DFT results

ordered Mg₀.₅Zn₀.₅Se [Pmn2₁] | DD-RSH-CAM with spin-orbit coupling | theoretical band gap: 3.6 eV